First-principles data

r²SCAN run on L21 Co₂MnTi finished: ΔEf = -0.38 eV/atom